Calculated properties

4H-silicon carbide (P6_3mc, No. 186), Mo_Si center, 4H polytype, charge +1, spin 1/2, on the quasi-cubic site of Si, about Cs symmetry, nucleus: C with 4 Si at 1.88 to 1.89 Å, 4.84 Å from the atom with the most spin, mean of 2 alike; hybrid DFT (HSE06); isotropic HFCC for ¹³C: 2.32 MHz; dipolar ¹³C hyperfine coupling constant T (A∥ = a_iso + 2T): 0.49 MHz; Voronoi atomic spin population ρ: 0.004 electrons; p-orbital spin population in the atom's PAW sphere: 0.002 electrons
cubic diamond (carbon), Nb_C center, charge 0, spin 1/2, about D2d symmetry, nucleus: C with 4 C at 1.52 to 1.55 Å, 3.95 Å from the atom with the most spin, mean of 8 alike; hybrid DFT (HSE06); isotropic HFCC for ¹³C: 2.23 MHz; dipolar ¹³C hyperfine coupling constant T (A∥ = a_iso + 2T): 0.52 MHz; Voronoi atomic spin population ρ: 0.003 electrons; p-orbital spin population in the atom's PAW sphere: 0.001 electrons